Calculated properties

| Formula | Case | Method | Remark | Result |
|---|---|---|---|---|
| reaction TaHCl4(g) + e⁻ → TaHCl3⁺(g) + Cl⁻(g) + e⁻ | - | PBE0-D3(BJ)//ωB97X-D3(BJ) | not checked against measurements | thermochemical onset at 0 K 7.83 eV |
| amorphous SiO2 with a surface OH density of 4.1 nm⁻² | etch step (*O)2SiF2 + HF(g) + iPrOH(g) → (*O)SiF3 + *OH + CH3(CH(CH3)(OH))(g) (HF breaking the Si-O back bond, with iPrOH as the proton's relay; once the site has reacted with 1 HF), Si site, starting coordination 2 F (1.57, 1.58 Å) + 2 O (1.60, 1.61 Å), rupture of the 1.61 Å bond, lateral cell area 1.45 nm² | transition-state theory on rev-vdW-DF2//r2SCAN+rVV10 | r2SCAN+rVV10 missed its lab check on barriers; one patch of a glass that a learned potential made; one site of one small amorphous model; the products lie above the transition state; the surface is metastable, as it has a lower form | log₁₀[k(25 °C)/s⁻¹] for reaction from the adsorbed complex 5.0; log₁₀[k(250 °C)/s⁻¹] for reaction from the adsorbed complex 8.5; log₁₀[k(600 °C)/s⁻¹] for reaction from the adsorbed complex 10.3 |
| CoCl2 surface with (10-14) orientation | reaction Co* + 2 Cl* + 2 H2(g) → Co vacancy + CoH2(g) + 2 HCl(g) at a top Co atom (originally bonded to 5 Cl), lateral cell area of 1.49 nm² | ωB97M-V//r2SCAN+rVV10 | r2SCAN+rVV10 missed its lab check on which materials etch | overall reaction energy per atom removed 6.28 eV |
| a-InGaZnO4 at a low density of 5.53 g/cm³ | 24 In atoms, defect-free quenched configuration #6 | DFT (r2SCAN) | not checked against measurements; a learned potential made the glass | standard deviation of the initial-state In 1s core-level shift across atoms 0.22 eV; most negative deviation of the initial-state indium 1s binding energy from its mean -0.52 eV; maximum initial-state In 1s binding-energy shift relative to the mean over these atoms 0.40 eV |
| amorphous HfO2 with 6.7 OH/nm² | reaction MoCl5 → MoCl4* + Cl* at a full inhibitor layer of aniline (bound by aniline + OH* → C6H6N* + H2O; 4.2 per nm²), lateral cell area: 1.19 nm² | rev-vdW-DF2//r2SCAN+rVV10 | not checked against measurements; a surface atom is drawn up, over an unknown barrier; one patch of a glass that a learned potential made | E(adsorbed products) − E(separated reactants) 0.30 eV |
| isolated system of one neutral iron atom and one neutral copper atom | lowest state found, E(AB) − E(A) − E(B) | scalar-relativistic r2SCAN | not checked against measurements | E_int at R = 1.2 Å 28.68 eV; E_int at R = 1.3 Å 17.68 eV; E_int at R = 1.4 Å 10.35 eV; E_int at R = 1.5 Å 5.783 eV; E_int at R = 1.6 Å 2.878 eV; E_int at R = 1.8 Å -0.178 eV |
| isolated system of one neutral iron atom and one neutral cesium atom | lowest-energy state found, classical scattering from the repulsive branch, as a function of c.m. collision energy | scalar-relativistic CCSD(T) | not checked against measurements; less sure, as one determinant describes the pair poorly | transport cross section at 100 eV 4.40 Å²; transport cross section at 300 eV 2.78 Å²; transport cross section at 1000 eV 1.53 Å²; transport cross section at 3000 eV 0.804 Å² |
| aqueous conversion of [Cu(CO3)(H2O)4] (distorted octahedral, doublet, ligand bound by 2 O) to [Cu(CO3)(H2O)3] (square pyramidal, doublet, ligand bound by 2 O) | balanced by liquid water; ligand, in any protonation state: carbonate | LC-ωPBE-D3(BJ)/SMD//B3LYP-D4 with no outer waters | not checked against measurements | change in standard Gibbs free energy at 25 °C -12.0 kJ mol⁻¹ |
| CH3C(ads) → CH2C(ads) + H(ads) on Si-terminated Mo5Si3(110) | - | rev-vdW-DF2 | - | C-H separation at the saddle point for the dissociating bond 1.51 Å; imaginary frequency of the transition state (magnitude, rigid slab) 786 cm⁻¹; net atomic Bader charges summed over the adsorbate in the transition state -1.71 e; zero-point energy correction to the forward activation energy -0.11 eV |
| hydrogenated amorphous silicon carbide (SiC:H) with 42% H (modelled as Si40C44H60) | reaction Si-H + H2 → Si-H + H2 of one molecule with one Si-H bond, at one 1.47 Å bond picked for a low transition state, with the attacked Si bonded to 1 H and 3 C, and the leaving H to 1 Si, before the molecule comes | r2SCAN+rVV10 | the glass is a bond-switching model | Bader charge on Si at the site of attack 2.72 e; leaving H Bader charge -0.67 e |
| gas-phase ion-pair formation e⁻ + Si(nBu)Cl3 → SiCl3⁻ + nBu⁺ (rearranged) + e⁻ | - | ωB97M-V//ωB97X-D3(BJ) | not checked against measurements | thermochemical onset at 0 K 7.90 eV |
| F2 adsorbed on H-terminated Si(100)-(2×1) with one H per dimer atom | coverage 0.85 per nm², reacted: split into 2 × F (on Si), 1 F-F bond opened | r2SCAN+rVV10 | not checked against measurements | reactive chemisorption energy, gas-phase reference (negative = exothermic) -8.24 eV |
| H-terminated Si(001)-(2×1) apart from the reaction site, with one Sb atom in the nearest equivalent top-layer site not bonded to the reaction site | reaction Cl* + H* → HCl(g) (recombinative desorption) at neighbouring atoms of two dimers in one row (Si-Cl and Si-H), no H bonded to Sb, surface unit cell of 2.36 nm² | RPBE//r2SCAN+rVV10 | r2SCAN+rVV10 missed its lab check on barriers | activation energy Ea 2.69 eV; barrier for the back reaction of the adsorbed products -0.18 eV; maximum uphill energy along the full pathway through desorption, from any state to any later one 2.88 eV |
| 4-layer stack of InSe in AbbA CaaC AccA CaaC stacking | registry given bottom first, anions in caps | r2SCAN+rVV10 | not checked against measurements | calculated band gap 1.20 eV |
| the gas-phase reaction BiMe2(iBu) → BiMe2 + iBu | - | a collision-limit estimate on r2SCAN-D4//PBE0-D3(BJ) | not checked against measurements | upper-bound log10 k(p→∞) at 200 °C, with k in s⁻¹ -0.5; upper-bound log10 k(p→∞) at 300 °C, with k in s⁻¹ 3.1; upper-bound log10 k(p→∞) at 400 °C, with k in s⁻¹ 5.5 |
| isolated system of one neutral cobalt atom and one neutral cesium atom | lowest-lying state found, unrestricted orbitals | scalar-relativistic r2SCAN | - | 2M_S at R = 1.5 Å 0.00; 2M_S at R = 1.6 Å 0.00; 2M_S at R = 1.8 Å 2; 2M_S at R = 2 Å 2; 2M_S at R = 2.2 Å 2; 2M_S at R = 2.4 Å 2 |